Calculated properties

r2SCAN gives nitrogen replacing arsenic at the gallium core of the Lomer edge dislocation in gallium arsenide GaAs (F-43m) (Burgers vector 1/2⟨110⟩, line along ⟨110⟩, glide plane (001), core structure: 5/7 ring, one defect per 16.0 Å of line) (remark: the crystal between the cell's cores is strongly sheared) a d_min(N–X) in bulk, X = any neighboring atom, charge state 0 of 2.07 Å, a q_Löwdin(N), bulk, defect charge 0 of -0.71 e and a relaxation volume Ω_rel in the bulk for charge state 0 of -29.3 Å^3.